Computed values

Task: estimate the r²SCAN-D4//ωB97X-D3(BJ) (ωB97X-V for some structures) result for the gas-phase abstraction Ni(tmeda)Cl2 + SiH3 → Ni(tmeda)Cl + SiH3Cl (tmeda: tetramethylethylenediamine) (remark: the same calculation in ωB97M-V missed its lab check on activation energies; the saddle lies below the separated products).
Answer: enthalpy of activation at 298 K (doublet pathway, from separated reactants) -101.1 kJ mol⁻¹

Q: What does ωB97M-V//PBE0-D3(BJ) give for the gas-phase reaction ReO3Me + HF → ReO3F + CH4 (remark: not checked against measurements; the barrier from the reactants' complex may be much higher)?
A: The Δ‡H (one step, 298 K, from separated reactants) is 139.7 kJ mol⁻¹, the ΔG‡ (298 K, 1 bar), one step, relative to separated reactants is 182 kJ mol⁻¹, the ΔG‡ (500 K, 1 bar), one step, relative to separated reactants is 212 kJ mol⁻¹ and the ΔG‡ (700 K, 1 bar), one step, relative to separated reactants is 242 kJ mol⁻¹.

Q: What does ωB97M(2)//PBE0-D3(BJ) give for the gas-phase reaction Sb(OtBu)3 + H2O → Sb(OH)(OtBu)2 + tBuOH (remark: not checked against measurements; the barrier from the reactants' complex may be much higher)?
A: The Δ‡H (one step, 298 K, from separated reactants) is 47.1 kJ mol⁻¹.

Q: What does PBE0-D3(BJ)//ωB97X-D3(BJ) give for the gas-phase ligand exchange Pt(CH3)3Cp + SiH2Cl2 → Pt(CH3)2CpCl + SiH2ClCH3 (remark: not checked against measurements; part of the path wasn't followed, so the barrier may be higher)?
A: The singlet TS enthalpy relative to isolated reactants (T = 298 K) is 162.9 kJ mol⁻¹.